Task: estimate the PBEsol on HSE06 geometries result for the Ti_Hf–H_i complex in HfZrO4 (HZO) (Pc) (polar orthorhombic phase, Hf and Zr in alternate (001) planes, charge -2, spin 1/2, about C1 symmetry, nucleus: Ti with 7 O at 2.05 to 2.51 Å, part of the defect and with the most spin).
Answer: Voronoi atomic spin population ρ 0.850 electrons

Task: estimate the HSE06 result for Na on In's site in zinc-blende InP (F-43m) (charge -1, spin 1/2, about C3v symmetry, nucleus: P with 3 In at 2.50 to 2.51 Å and 1 Na at 2.66 Å, 4.55 Å from the atom with the most spin, mean of 3 alike).
Answer: Voronoi atomic spin population ρ 0.017 electrons, s-projected spin magnetization within the atom's PAW sphere 0.001 electrons and PAW-sphere p spin population of the atom 0.009 electrons

Task: estimate the PBEsol on HSE06 geometries result for Fe on Si's site in zinc-blende SiGe (F-43m) (an ordered alloy, charge -1, spin 5/2, about Td symmetry, nucleus: Ge with 3 Si at 2.39 Å and 1 Fe at 2.43 Å, 2.43 Å from the atom with the most spin, mean of 4 alike) (remark: the ground state is unsure).
Answer: Voronoi atomic spin population ρ 0.119 electrons

Q: What does r2SCAN on HSE06 geometries give for the F_C–P_C complex in 4H-silicon carbide (4H polytype, charge +1, spin 1/2, on the quasi-cubic site of C and the quasi-cubic site of C, about C1 symmetry, nucleus: C with 4 Si at 1.87 to 1.89 Å, 4.98 Å from the atom with the most spin)?
A: The Voronoi atomic spin population ρ is 0.028 electrons.

Task: estimate the HSE06 result for the Al_Ti–F_O complex in rutile titania (P42/mnm) (charge -1, spin 1/2, about C1 symmetry, nucleus: F with 1 Al at 1.91 Å and 2 Ti at 2.18 to 2.20 Å, part of the defect, 4.44 Å from the atom with the most spin).
Answer: Voronoi atomic spin population ρ 0.000 electrons

Q: What does DD-PBE0 on HSE06 geometries give for a Nb_Zr center in monoclinic zirconium oxide (charge -1, spin 1, about C1 symmetry, nucleus: Nb with 7 O at 2.11 to 2.28 Å, part of the defect and with the most spin)?
A: The Voronoi atomic spin population ρ is 1.447 electrons.

Q: What does PBEsol on HSE06 geometries give for the B_Si–N_O complex in sinoite (disilicon dinitride oxide) (charge +1, spin 1/2, about C1 symmetry, nucleus: Si with 1 O at 1.60 Å and 3 N at 1.69 to 1.83 Å, 2.74 Å from the atom with the most spin)?
A: The Voronoi atomic spin population ρ is 0.015 electrons.

Task: estimate the r2SCAN on HSE06 geometries result for N on C's site next to Si on C's site in C (Fd-3m) (charge 0, spin 1/2, about Cs symmetry, nucleus: C with 4 C at 1.53 to 1.55 Å, 2.35 Å from the atom with the most spin).
Answer: Voronoi atomic spin population ρ 0.022 electrons

Q: What does r2SCAN on HSE06 geometries give for the F_N–Li_Ga complex in hexagonal gallium(III) nitride (charge +1, spin 1/2, about Cs symmetry, nucleus: F with 1 Li at 2.07 Å and 3 Ga at 2.13 to 2.26 Å, part of the defect, 3.42 Å from the atom with the most spin)?
A: The Voronoi atomic spin population ρ is 0.001 electrons.

Q: What does r2SCAN on HSE06 geometries give for the Se_Si–O_i complex in diamond cubic silicon (charge +1, spin 1/2, about Cs symmetry, nucleus: Si with 4 Si at 2.35 to 2.36 Å, 3.7 Å from the atom with the most spin, mean of 2 alike) (remark: probably depends on the cell's size)?
A: The Voronoi atomic spin population ρ is 0.013 electrons.

Q: What does DD-PBE0 on HSE06 geometries give for the Sc_Hf–Ta_Hf complex in orthorhombic HfO2 (hafnium dioxide) (Pca21) (charge -1, spin 1/2, about C1 symmetry, nucleus: Hf with 7 O at 2.04 to 2.25 Å, 3.51 Å from the atom with the most spin) (remark: the electron may be partly the host's own)?
A: The Voronoi atomic spin population ρ is 0.004 electrons.

Q: What does PBEsol on HSE06 geometries give for N on O's site next to Zr on La's site in hexagonal La2O3 (P-3m1) (charge +1, spin 1/2, on the O site with 6 La at a mean 2.73 Å, about C1 symmetry, nucleus: La with 6 O at 2.36 to 2.81 Å and 1 N at 2.64 Å, 2.64 Å from the atom with the most spin) (remark: this charge is never the stable one)?
A: The Voronoi atomic spin population ρ is 0.040 electrons.

Task: estimate the DD-PBE0 on HSE06 geometries result for Ru on Ga's site in zinc-blende GaP (F-43m) (charge -1, spin 1, about C3v symmetry, nucleus: P with 4 Ga at 2.35 to 2.37 Å, 5.95 Å from the atom with the most spin, mean of 6 alike) (remark: the ground state is unsure).
Answer: Voronoi atomic spin population ρ 0.024 electrons

Q: What does r2SCAN on HSE06 geometries give for the Zn_Al–V_N complex in wurtzite aluminum nitride (charge +1, spin 1/2, about Cs symmetry, nucleus: Al with 4 N at 1.87 to 1.92 Å, 2.99 Å from the atom with the most spin, mean of 2 alike)?
A: The Voronoi atomic spin population ρ is 0.004 electrons.

Task: estimate the PBEsol on HSE06 geometries result for Ga on As's site next to S on As's site in zinc-blende GaAs (F-43m) (charge 0, spin 1/2, about C1 symmetry, nucleus: Ga with 4 Ga at 2.37 to 2.52 Å, part of the defect and with the most spin) (remark: sensitive to the k-mesh).
Answer: Voronoi atomic spin population ρ 0.186 electrons

Q: What does HSE06 give for the Ca_Y–Zr_Y complex in cubic yttrium(III) oxide (Ia-3) (charge -1, spin 1/2, on the Y site with 6 O at a mean 2.28 Å and the Y site with 6 O at a mean 2.28 Å, about C1 symmetry, nucleus: Y with 6 O at 2.24 to 2.39 Å, 3.8 Å from the atom with the most spin)?
A: The Voronoi atomic spin population ρ is 0.124 electrons, the s-projected spin magnetization within the atom's PAW sphere is 0.004 electrons, the PAW-sphere p spin population of the atom is 0.017 electrons, the d-orbital spin population in the atom's PAW sphere is 0.061 electrons and the f-electron spin density integrated over the atomic PAW sphere is 0.004 electrons.

Q: What does PBEsol on HSE06 geometries give for Pt on Sn's site in rutile SnO2 (P42/mnm) (charge +1, spin 1/2, about D2h symmetry, nucleus: Sn with 6 O at 2.06 to 2.11 Å, 3.73 Å from the atom with the most spin, mean of 4 alike)?
A: The Voronoi atomic spin population ρ is 0.000 electrons.

Q: What does PBEsol on HSE06 geometries give for Ca on Ga's site next to a vacancy of O in beta-Ga2O3 (C2/m) (charge +3, spin 1, on the Ga site with 4 O at a mean 1.84 Å and the O site with 3 Ga at a mean 1.91 Å, about C1 symmetry, nucleus: Ga with 6 O at 1.92 to 2.07 Å, 2.07 Å from the atom with the most spin, mean of 2 alike)?
A: The Voronoi atomic spin population ρ is -0.006 electrons.

Task: estimate the r2SCAN on HSE06 geometries result for interstitial H in diamond-cubic Ge (Fd-3m) (at the measured lattice, charge 0, spin 1/2, about D3d symmetry, nucleus: Ge with 1 H at 1.68 Å and 3 Ge at 2.41 to 2.42 Å, with the most spin, mean of 2 alike) (remark: this charge is never the stable one; probably depends on the cell's size).
Answer: Voronoi atomic spin population ρ 0.123 electrons

Task: estimate the HSE06 result for the Zr_Si–O_i complex in quartz (silicon dioxide) (P3221) (charge -1, spin 1/2, about C1 symmetry, nucleus: Si with 5 O at 1.66 to 1.79 Å, 1.79 Å from the atom with the most spin).
Answer: Voronoi atomic spin population ρ -0.013 electrons, s-projected spin magnetization within the atom's PAW sphere -0.005 electrons, PAW-sphere p spin population of the atom -0.007 electrons and d-orbital spin population in the atom's PAW sphere -0.001 electrons

Q: What does r2SCAN on HSE06 geometries give for a Tc_Al center in sapphire (aluminium oxide) (charge +2, spin 1, about C1 symmetry, nucleus: O with 1 Tc at 1.87 Å and 3 Al at 1.91 to 2.11 Å, 1.87 Å from the atom with the most spin)?
A: The Voronoi atomic spin population ρ is 0.082 electrons.

Task: estimate the PBEsol on HSE06 geometries result for the Al_Si–Y_Hf complex in zircon-type hafnium orthosilicate (charge -1, spin 1/2, about Cs symmetry, nucleus: Hf with 8 O at 2.09 to 2.26 Å, 2.26 Å from the atom with the most spin).
Answer: Voronoi atomic spin population ρ -0.009 electrons

Task: estimate the PBEsol on HSE06 geometries result for Si-site vanadium in β-silicon nitride (charge 0, spin 1/2, about Cs symmetry, nucleus: Si with 4 N at 1.71 to 1.74 Å, 2.96 Å from the atom with the most spin, mean of 2 alike).
Answer: Voronoi atomic spin population ρ 0.007 electrons

Q: What does HSE06 give for Ru on Ti's site in tetragonal SrTiO3 (I4/mcm) (charge -1, spin 1/2, about C4h symmetry, nucleus: Ru with 6 O at 1.99 to 2.03 Å, part of the defect and with the most spin) (remark: some of the distortion may be the host's own)?
A: The Voronoi atomic spin population ρ is 0.795 electrons, the s-projected spin magnetization within the atom's PAW sphere is 0.003 electrons, the PAW-sphere p spin population of the atom is 0.003 electrons and the d-orbital spin population in the atom's PAW sphere is 0.773 electrons.